Calculated properties

| Compound | Symmetry | System | Theory | Remark | Result |
|---|---|---|---|---|---|
| MgAuPdZn | #216 | - | r²SCAN-L | - | density of states within about 0.2 eV of the Fermi energy 0.318 states/eV per atom; ⟨v_F⟩ 11.04 10⁵ m/s |
| Si7C | P-4m2 | -0.5% biaxial strain in the (001) plane | WC | - | density of states within about 0.2 eV of the Fermi energy 0.050 states/eV per atom |
| AuCoPd2As2 | P-4m2 | - | HSE06 | - | density of states within about 0.2 eV of the Fermi energy 0.361 states/eV per atom; spin polarisation in the vicinity of the Fermi level 0.42 %; maximum site-projected spin moment 2.369 μB |
| CdP2 | P-3m1 | - | MS2 | - | density of states within about 0.2 eV of the Fermi energy 0.146 states/eV per atom |
| La₂TiTe | #166 | - | LDA | not the ground state | density of states within about 0.2 eV of the Fermi energy 1.678 states/eV per atom; ⟨v_F⟩ 1.564 10⁵ m/s; spin polarisation in the vicinity of the Fermi level 59.33 %; maximum site-projected spin moment 1.163 μB |
| Pb₂FeO₂F₂ | #139 | - | PBEsol | - | density of states within about 0.2 eV of the Fermi energy 0.320 states/eV per atom; spin polarisation in the vicinity of the Fermi level -73.00 %; polycrystalline shear modulus in the Voigt-Reuss-Hill approximation 34.72 GPa; isotropic Young's modulus in the Voigt–Reuss–Hill (VRH) scheme 92.76 GPa; single-crystal elastic constant C11 130.8 GPa; single-crystal elastic constant C12 68.42 GPa |
| ZrCu₂Zn | #225 | - | PBEsol | - | density of states within about 0.2 eV of the Fermi energy 0.337 states/eV per atom; ⟨v_F⟩ 5.583 10⁵ m/s |
| LaAg₂Al₂ | #139 | under 6 GPa | PBEsol | - | density of states within about 0.2 eV of the Fermi energy 0.634 states/eV per atom |